formula, symmetry, case, functional, remark, electron-phonon resistivity at 300 K [uOhm cm]
intermetallic Al2RuCu, Fm-3m, -, r2SCAN, -, 10.2
intermetallic ScZr3, Pmm2, -, r2SCAN, -, 58.0
Y2RuMg, P4/mmm, -, PBEsol, -, 25.2
LaRu2GeAs, I4mm, -, PBEsol, -, 24.2
Nb2TaMo3, Cmm2, -, r2SCAN, -, 9.7
intermetallic Nb5W3, P4/mmm, -, PBEsol, -, 7.8
intermetallic YPt, Pm-3m, -, PBEsol, doubtful: two programs disagree under PBEsol, 11.1
intermetallic PtPd, P63/mmc, -, r2SCAN, -, 16.8
SrMgAuSi2 (strontium magnesium gold silicide), I-4m2, -, PBEsol, -, 12.9
intermetallic MgPt2Al, P4/mmm, -, r2SCAN, -, 4.3
Ti6BAs2, P-62m, at the lattice parameters of Ti6BP2, PBEsol, -, 26.7
Ti6ZnSi (titanium zinc silicide), Pm-3, -, PBEsol, -, 77.0